Simulation summary

## WFe (Cmmm), -3.6% biaxial strain in the (001) plane
WC results
magnetic moment: 0.00 μB/atom

## H4CoO2BrCl (Cm), spins alternating (110) planes
AM05 results
magnetic moment: 0.00 μB/atom